Task: estimate the RPBE result for Si dangling bond with two Si and one O back bonds near the interface of Si(001) with a HfO2/SiO2 stack (0.6 Å into the Si from interface 1, the upper (001) face of Si against SiO2, total charge 0, reaction: Si• + H2S → Si-SH + H) (remark: one path at one site in one model; the released atom ends up bonded, not free; more than one step, with one saddle converged; not checked against measurements).
Answer: forward barrier 0.19 eV and reverse barrier 1.15 eV

Task: estimate the r²SCAN ΔSCF result for a Mo atom (bonded to 1 H at 1.89 Å, 1 O at 2.14 Å and 6 Mo at 2.61 to 3.21 Å; bonded to the added H; in the electrode's outer plane) at interstitial H (1.1 Å outside the electrode's outer plane) in a stack of Mo(110)/a-Al2O3/Mo(110) MIM structure with 6.2 added oxygen atoms per nm² (remark: atoms' shifts narrowly missed their lab check; one small model of the interface; the stack has a lower, rebuilt form).
Answer: core-level Mo 3d binding-energy shift (relative to the same atom without the defect) 0.11 eV

Task: estimate the rev-vdW-DF2//r²SCAN+rVV10 result for initially bare InP(110), after adsorbing 8.2 F per nm² (1.47 nm² cell) (remark: a rebuilt layer, which a real surface needn't reach; r2SCAN+rVV10 missed its lab check on level shifts).
Answer: shift of the vacuum level from the unmodified surface (against the potential deep in the slab) 1.08 eV

Q: What does r²SCAN-D4/SMD//B3LYP-D4 give for the aqueous cleavage of the Si-N bond of Si(NH2)3-N(CH3)SiH3 (a cluster model of SiCN) by HF (3 further explicit waters, etchant at 1 mol/L, associative path) (remark: this method missed its lab check)?
A: The Gibbs energy of the reactant complex relative to the separated reactants (25 °C) is -9.8 kJ/mol, the Gibbs energy of the first transition state relative to the separated reactants (Si-F forms, 25 °C) is 11.4 kJ/mol, the Gibbs energy of the first intermediate relative to the separated reactants (adduct, 25 °C) is -44.1 kJ/mol, the Gibbs energy of the second intermediate relative to the separated reactants (adduct, 25 °C) is -7.4 kJ/mol, the Gibbs energy of the third transition state relative to the separated reactants (H transfer, 25 °C) is -3.8 kJ/mol and the Gibbs energy of the third intermediate relative to the separated reactants (adduct, 25 °C) is -16.3 kJ/mol.

Task: estimate the r²SCAN+rVV10 result for Si(110) with a full top-site H termination (one H per top Si atom) after adsorbing 4.8 HCl per nm² (1.25 nm² cell) (remark: a rebuilt layer, which a real surface needn't reach).
Answer: mean Bader charge (added Cl bonded to 1 Si) -0.77 e and mean Cl-Si bond length (added Cl bonded to 1 Si) 2.058 Å

Task: estimate the r²SCAN with HSE06 band edges result for As on N's site in BN in F-43m.
Answer: highest stable charge 2 e and lowest stable charge 0.00 e

Task: estimate the HSE06 on r²SCAN geometries result for an O atom (bonded to 1 Ga and 3 Zn; 3.51 Å from the defect) at interstitial H (charge +1; as a hydroxyl; nearest metals Ga at 2.3 Å, Zn at 2.3 Å, Ga at 2.4 Å, Ga at 2.6 Å and Zn at 2.8 Å) in amorphous ternary oxide containing gallium and zinc in a mole ratio of 1 to 1 (remark: such values missed their lab check; a learned potential made the glass).
Answer: quadrupole coupling C_Q of ¹⁷O 3.06 MHz

Task: estimate the RPBE//rev-vdW-DF2 result for the reaction SiF3CH3* → CH3* + SiF3* on Si-terminated C54-TiSi2(111).
Answer: energy of the transition state relative to the gas-phase reactant 1.99 eV

Task: estimate the r2SCAN result for an O atom (bonded to 1 Ga and 3 Zn; 3.29 Å from the defect) at an O vacancy (charge 0; the missing O was bonded to 1 In, 1 Ga and 1 Zn; nearest metals Ga at 1.4 Å, In at 1.8 Å, Zn at 2.5 Å, In at 3.5 Å and In at 3.5 Å) in In-Ga-Zn oxide (amorphous, 1:1:4 metal atomic ratio) (remark: such values missed their lab check; a learned potential made the glass).
Answer: quadrupole coupling C_Q of ¹⁷O -2.23 MHz and field-gradient asymmetry η 0.14

Task: estimate the RPBE//rev-vdW-DF2 result for adsorbed CH3C(CH2)OH on Ni/Si-terminated NiSi(111) (remark: the same calculation in rev-vdW-DF2 missed its lab check).
Answer: adsorption energy (negative if bound) -0.68 eV and formation energy (against CH4(g), H2O(g) and H2(g)) 3.04 eV

Q: What does HSE06 give for substitutional Cl on the O site in amorphous In-Zn-O (In:Zn = 1:2) (at an O site originally bonded to Zn at 1.88 Å, In at 2.03 Å, In at 2.05 Å) (remark: a learned potential made the glass; not checked against measurements; one site in one model; the ion has left its site, so it's more like an interstitial near a neutral vacancy; includes a lasting rearrangement of the glass)?
A: The transition level below conduction band (+1/-1) is -0.52 eV.

Q: What does r2SCAN give for P-doped Σ3 (111)[1-10] symmetric tilt grain boundary in bcc Mo (one solute atom per 0.69 nm²) (remark: not checked against measurements)?
A: The free-surface segregation energy from a substitutional site in bulk Mo (negative if bound) (solute at its most stable site on either fracture surface) is -2.56 eV.

Q: What does RPBE//rev-vdW-DF2 give for TiCpCl3 adsorbed on Si-terminated TiSi(210) (axes b < c < a) (remark: the same calculation in rev-vdW-DF2 missed its lab check)?
A: The adsorption energy (negative if bound) is -0.28 eV and the formation energy (against Ti(s), CH4(g), HCl(g) and H2(g)) is 1.82 eV.

Task: estimate the r²SCAN+rVV10 result for a surface N atom (bonded to 2 H and Si, and to W of the adsorbate; level with the adsorbate-free surface's top heavy atom) beside intact adsorbed WF6 on amorphous Si3N4 with 4.3 NH2 and 4.3 NH per nm² (coverage 0.86 per nm²) (remark: one small patch, and a learned potential made the glass; the surface is metastable, as it has a lower form; partly dissociated, with a bond stretched by over 18%).
Answer: shortest bond length N-H 1.01 Å, longest bond length N-H 1.02 Å, bond length N-Si 1.77 Å and bond length N-W (to the adsorbate) 2.31 Å

Task: estimate the PBE0-D3(BJ)//ωB97X-D3(BJ) result for the gas-phase dissociative electron attachment e⁻ + MoOBr2 → MoOBr⁻ + Br (remark: not checked against measurements; a ground state's spin is unsure).
Answer: thermochemical threshold energy at 0 K 2.47 eV

Task: estimate the optB88-vdW//rev-vdW-DF2 result for Al(CH3CH(CH2)CH3)2I* → Al(CH3CH(CH2)CH3)I* + CH3CH(CH2)CH3* on the Al-terminated γ-TiAl(110) surface (remark: this method puts whole depositions too far uphill).
Answer: reaction energy (each species adsorbed separately) -0.18 eV